Simulation summary

Compound; Space group; Case; Functional; Remark; Result
MnNbAl; P63/mmc; -; r2SCAN meta-GGA; doubtful; D(E) averaged from about 0.2 eV below to about 0.2 eV above EF 0.549 states/eV per atom
Hf₆Al₃CN₂; C2/m; -; DFT (PBEsol); -; mean atomic volume 15.7 A^3/atom
vanadium palladium antimonide (VPdSb); F-43m; at a pressure of 2.5 GPa; DFT (PBEsol); -; mean atomic volume 18.6 A^3/atom
scandium indium aluminum nitride (ScInAl₂N₄); P2/m; at a pressure of 4 GPa; r2SCAN meta-GGA; -; "a 5.228 Å; b-axis length 3.044 Å; lattice parameter c 5.305 Å; mass density 5.618 g/cm3; average nearest-neighbour interatomic distance 2.101 Å; minimum first-shell distance around Al 2.057 Å"